## Nb-for-Ta substitution in amorphous Ir45Ta55, mean value over the sites sampled
r2SCAN results
remark: a learned potential made the glass
Bader charge of Nb: 0.77 e
Bader volume of Nb: 13.8 Å³
magnetic moment of Nb: 0 μB
distance from Nb to its nearest atom: 2.64 Å

## RuSi [Pm-3m], Nb migration by the vacancy mechanism, on Ru's site, paired with a vacancy of Ru
r2SCAN results
Bader charge of Nb (at the transition state): 0.66 e
magnetic moment of Nb (at the transition state): 0 μB
relaxation volume (at the transition state): 7.7 Å³
shortest Nb-Si distance (at the transition state): 2.52 Å
shortest Nb-Ru distance (at the transition state): 2.98 Å

## Ti2AlC [P6_3/mmc], niobium diffusion via vacancies, on the Al sublattice, in a pair with one Al vacancy
r2SCAN results
Bader charge of Nb (at the transition state): -0.94 e
magnetic moment of Nb (at the transition state): 0 μB
relaxation volume (at the transition state): 2.0 Å³
shortest Nb-Ti distance (at the transition state): 2.61 Å
shortest Nb-Al distance (at the transition state): 2.73 Å

## TiC [Fm-3m], interstitial niobium (Nb_{i}) diffusion
r2SCAN results
Bader charge of Nb (in the lowest state): 1.96 e
magnetic moment of Nb (in the lowest state): 0 μB
relaxation volume (in the lowest state): 25.2 Å³
shortest Nb-C distance (in the lowest state): 2.15 Å

## Pd2Si [P-62m], Nb migration by the interstitial mechanism
r2SCAN results
Bader charge of Nb (at the transition state): 1.23 e
magnetic moment of Nb (at the transition state): 0 μB
relaxation volume (at the transition state): 31.4 Å³
shortest Nb-Si distance (at the transition state): 2.45 Å
shortest Nb-Pd distance (at the transition state): 2.49 Å

## Re [P63/mmc], Nb migration by the vacancy mechanism, on Re's site, paired with a vacancy of Re
r2SCAN results
Bader charge of Nb (at the transition state): 1.14 e
magnetic moment of Nb (at the transition state): 0 μB
relaxation volume (at the transition state): 0.2 Å³
shortest Nb-Re distance (at the transition state): 2.70 Å

## W2C [P-31m], niobium diffusion via vacancies, on the W sublattice, in a pair with one W vacancy
r2SCAN results
Bader charge of Nb (in the lowest state): 1.34 e
magnetic moment of Nb (in the lowest state): 0 μB
relaxation volume (in the lowest state): -2.0 Å³
shortest Nb-C distance (in the lowest state): 2.14 Å